Calculated properties

- Hf2Al (space group #140): r2SCAN resistivity at 300 K 47.0 μΩ cm
- La2NiPtP2 (space group #187): r2SCAN resistivity at 300 K 42.0 μΩ cm
- Ni5Pt3 (space group P4/mmm): PBEsol resistivity at 300 K 4.3 μΩ cm
- Hf2V3Ir (space group #166): r2SCAN resistivity at 300 K 18.0 μΩ cm
- UFe4Al8 (space group #139): PBEsol resistivity at 300 K 54.0 μΩ cm
- Ti5Ge4 (space group #62): PBEsol resistivity at 300 K 110.0 μΩ cm
- Mo2BC (space group #63): r2SCAN (remark: Its bands change steeply within kT of the Fermi level, as in a semimetal, so the values depend strongly on where the functional puts the bands' edges) resistivity at 300 K 42.0 μΩ cm
- Pt3In7 (space group #229): PBEsol+SOC resistivity at 300 K 16.0 μΩ cm